{"compound": "monoclinic Pm3CO2", "space_group": "C2/c", "system": "(131) surface plane", "method": "r2SCAN meta-GGA", "surface energy per unit area [J/m^2]": 0.99}
{"compound": "monoclinic Dy(OH)2Br", "space_group": "P2_1/m", "method": "HSE06, on the structure from r2SCANh", "ion-clamped dielectric constant from the HSE06 hybrid functional": 3.49}
{"compound": "monoclinic Ag2SiS3", "space_group": "P2_1/c", "system": "(001) surface plane", "method": "r2SCAN+rVV10", "surface energy per unit area [J/m^2]": 0.36}
{"compound": "SrBiO3", "space_group": "P21/c", "method": "r2SCAN meta-GGA", "lattice thermal conductivity along the most conductive direction at 300 K (BTE, r2SCAN) [W m⁻¹ K⁻¹]": 1.96}
{"compound": "rhombohedral ZnAl", "space_group": "R-3m", "method": "r2SCAN meta-GGA", "London magnetic penetration depth of the defect-free crystal (r2SCAN plus any SOC correction) [nm]": 23, "intrinsic coherence length ξ0 (r²SCAN, SOC-corrected where applicable) [nm]": 2906, "λep⟨(ħω)²⟩ in r²SCAN, including any correction for spin–orbit coupling [meV²]": 242, "ω_log [meV]": 17.5}
{"compound": "pyrochlore Bi2Sn2O7", "space_group": "Fd-3m", "method": "r2SCANh", "volume per atom [Å³/atom]": 13.5}
{"compound": "Bi2Cu5B4O14", "space_group": "P-1", "method": "r2SCAN+U", "thermal-conductivity-weighted median phonon mean free path Λ50 at 300 K (Boltzmann transport, r2SCAN with Hubbard U) [nm]": 17.8, "4-phonon to total scattering rate ratio τ_4ph⁻¹/τ_tot⁻¹ for heat-carrying modes (phonon BTE, r2SCAN+U, 300 K) [%]": 29.7}
{"compound": "orthorhombic Ti2BN", "space_group": "Cmcm", "method": "r2SCAN meta-GGA", "ρ(300 K) for 8 nm × 8 nm wire (r2SCAN, SOC-corrected where applicable) [micro-ohm cm]": 37.7, "r2SCAN Drude scattering time τ of electrons at 300 K, including any SOC correction [fs]": 12.1, "Ziman resistivity ρe-ph at T = 77 K (r²SCAN plus SOC correction, if any) [micro-ohm cm]": 1.93, "ωp (r2SCAN + SOC correction, if any) [eV]": 3.77, "r2SCAN phonon-limited temperature coefficient of resistivity α at 300 K with any correction for spin-orbit coupling [% per K]": 0.453, "ρ_max/ρ_min over crystal directions": 1.38}
{"compound": "cubic Ag3TaTe4", "space_group": "P-43m", "method": "r2SCAN+rVV10", "crystal density [g/cm^3]": 6.57, "decomposition energy ΔEd (compound minus competing phases) [meV per atom]": 0, "cohesion energy [eV/atom]": 3.70}
{"compound": "rhombohedral NaY2F7", "space_group": "R-3m", "system": "(01-12) surface plane", "method": "r2SCAN meta-GGA", "E_vac − E_VBM [eV]": 9.05}
{"compound": "tetragonal Nb3Ru5B2", "space_group": "P4/mbm", "method": "r2SCAN meta-GGA", "bulk modulus [GPa]": 288}
{"compound": "monoclinic Mg2AuInS4", "space_group": "Cm", "method": "HSE06 hybrid DFT", "formation energy per atom [eV/atom]": -0.96}
{"compound": "tetragonal Zr3GeO8", "space_group": "I-42m", "system": "(112) surface plane", "method": "r2SCAN+rVV10", "surface energy per unit area [J/m^2]": 1.75}
{"compound": "triclinic Ti8O13", "space_group": "P-1", "method": "r2SCAN meta-GGA", "volume per atom [Å³/atom]": 10.9}
{"compound": "orthorhombic Sc3Ni4As4", "space_group": "Immm", "method": "r2SCAN meta-GGA", "volume per atom [Å³/atom]": 14.8}
{"compound": "Zn4SeS3", "space_group": "Pmn21", "method": "phonons at Γ and the response to a field (r2SCAN+rVV10)", "DC dielectric constant specified in the AMSET settings": 8.5, "effective POP energy [meV]": 40}